DFT results

r2SCAN+rVV10 gives Ti single adatom on wurtzite-structure ZnO (10-10), no adsorbates a distance to the nearest O atom (at the easiest hop's saddle) of 1.80 Å, a height above the clean surface's outermost atom (at the easiest hop's saddle) of 1.61 Å, a Bader charge (at the easiest hop's saddle) of 1.05 e and a magnitude of its Hirshfeld spin moment (at the easiest hop's saddle) of 1.89 μB.